{"compound": "O-vacancy defect near the Al2O3–In0.5Ga0.5As(001) (cation-terminated) interface", "system": "5.8 Å into the amorphous Al2O3 from interface 2, the lower cation-terminated (001) face of In0.5Ga0.5As against Al2O3, at a site bonded to 3 Al", "method": "r²SCAN", "remark": "one site in one model; shallow levels aren't counted; a nearby site is lower; a lower state of another sort isn't counted; a lower structure may be missing", "most stable defect charge state with the Fermi energy at the valence-band maximum of In0.5Ga0.5As [e]": 2, "stable charge state for the Fermi level at the In0.5Ga0.5As conduction band minimum [e]": 1}